Simulation summary

Formula  Space group  System  Method  Result
CaMg3  P63/mmc  (0001) surface, 10.6 Å film  TM  theoretical band gap 0.0 eV
tetragonal AlPt3  I4/mcm  vanadium on the Al site, 1-in-8 replacement  HISS  density of states within about 0.4 eV of the Fermi level 0.388 states/eV per atom
Al2NiRh  -  film with its surfaces parallel to the (110) planes, ca. 12 Å thick  r²SCAN  work function 4.9 eV
cubic Cu5La  F-43m  neutral H in an interstitial position, supercell of 24 atoms, under lanthanum-rich conditions  r²SCAN  defect formation energy -0.1 eV